First-principles data

## tetragonal Ba2PtZn3Ge4 (P-4m2)
r²SCAN results
average interband contribution to Im(ε) in the 800–2500 nm range: 37